Calculated properties

AlSc [#221], vacancy-assisted platinum migration, on Al's site, paired with a vacancy of Al, rich limits set by the pure elements or spontaneous vacancies, ignoring other compounds by optB86b-vdW on r2SCAN geometries (remark: the same calculation in r2SCAN missed its lab check; the whole cell distorts, so it may depend on the cell's size; an upper bound; diffusion in real samples may be far faster) -> activation energy of diffusion with equilibrium vacancies (Sc-rich) 2.73 eV, activation energy of diffusion with equilibrium vacancies (Al-rich) 3.69 eV
MoP (molybdenum monophosphide) [#187], vacancy-assisted platinum migration, on Mo's site, paired with a vacancy of Mo, rich limits set by the pure elements or spontaneous vacancies, ignoring other compounds by r²SCAN (remark: this method missed its lab check; a structure wasn't relaxed in its final electronic state; a saddle isn't fully relaxed; an upper bound; diffusion in real samples may be far faster) -> activation energy of diffusion with equilibrium vacancies (Mo-rich) 5.75 eV, activation energy of diffusion with equilibrium vacancies (P-rich) 4.33 eV
AlMo₃ [#223], vacancy-assisted niobium migration, on Mo's site, paired with a vacancy of Mo, rich limits set by the pure elements or spontaneous vacancies, ignoring other compounds by optB86b-vdW on r2SCAN geometries (remark: the same calculation in r2SCAN missed its lab check; an upper bound; diffusion in real samples may be far faster) -> activation energy of diffusion with equilibrium vacancies (Mo-rich) 6.51 eV, activation energy of diffusion with equilibrium vacancies (Al-rich) 6.21 eV
Re [P63/mmc], Ge migration by the vacancy mechanism, on Re's site, paired with a vacancy of Re by PBEsol on r2SCAN geometries (remark: the same calculation in r2SCAN missed its lab check on differences between solutes) -> activation energy of diffusion with equilibrium vacancies 4.87 eV, activation energy of diffusion at a fixed vacancy concentration 1.38 eV
V₂AlC (vanadium aluminium carbide) [#194], vacancy-assisted zirconium migration, on Al's site, paired with a vacancy of Al by PBEsol on r2SCAN geometries (remark: the same calculation in r2SCAN missed its lab check; an upper bound; diffusion in real samples may be far faster) -> activation energy of diffusion with equilibrium vacancies (against bulk Al) 3.75 eV
AlOs [#221], vacancy-assisted calcium migration, on Os's site, paired with a vacancy of Os, rich limits set by the pure elements or spontaneous vacancies, ignoring other compounds by PBEsol on r2SCAN geometries (remark: the same calculation in r2SCAN missed its lab check; an upper bound; diffusion in real samples may be far faster) -> activation energy of diffusion with equilibrium vacancies (Os-rich) 3.98 eV, activation energy of diffusion with equilibrium vacancies (Al-rich) 3.27 eV
Rh [Fm-3m], Sc migration by the vacancy mechanism, on Rh's site, paired with a vacancy of Rh by r²SCAN (remark: this method missed its lab check on differences between solutes) -> activation energy of diffusion with equilibrium vacancies 3.52 eV, activation energy of diffusion at a fixed vacancy concentration 1.68 eV
IrSi (iridium monosilicide) [#62], vacancy-assisted silver migration, on Ir's site, paired with a vacancy of Ir, axes b < a < c, rich limits set by the pure elements or spontaneous vacancies, ignoring other compounds by r²SCAN (remark: this method missed its lab check; an upper bound; diffusion in real samples may be far faster) -> activation energy of diffusion with equilibrium vacancies (Ir-rich) 5.06 eV, activation energy of diffusion with equilibrium vacancies (Si-rich) 3.59 eV